r2SCAN gives cobalt diboride (space group Pmmn) a mean density of states in a window of roughly ±0.2 eV centred on E_F of 0.623 states/eV per atom.
PBEsol predicts that SrCaSnO4 (space group Cmcm) has a mean atomic volume of 14.3 Å³ per atom.
MVS predicts that RbLiIrCl6 (space group P312) has a magnetic moment of 0.11 Bohr magnetons per atom.
PBEsol predicts that Zr2Al3 (space group Fdd2) has a mean atomic volume of 18.3 Å³ per atom.
HISS gives Sr2Y2O5 (space group P4/mmm) a calculated bandgap of 4.27 eV.
HISS predicts that BaCo2Ge (space group P63/mmc) has a mean atomic volume of 23.5 Å³ per atom.
PBEsol predicts that NaPrRuH6 (space group F-43m) has an a-axis lattice constant of 7.095 Å, a D_calc of 5.040 g/cc and an avg. NN distance r_NN of 1.885 Å.
PBEsol predicts that Tl6WO12 (space group R-3) (lattice fixed to that of La6WO12) has a mean density of states in a window of roughly ±0.4 eV centred on E_F of 0.455 states/eV per atom.
PBEsol predicts that MgFe3O4 (space group Pm-3m) (spins up-up-down) has a magnetic moment of 0.50 Bohr magnetons per atom.
PBEsol predicts that Sn3SeSTe (space group C2/c) has a mean atomic volume of 27.0 Å³ per atom.
rev-vdW-DF2 gives HfZrS3Se (space group Cm) a mean atomic volume of 22.9 Å³ per atom.
PBEsol predicts that C16H4F6P2Se2 (space group P-1) has a calculated bandgap of 1.35 eV.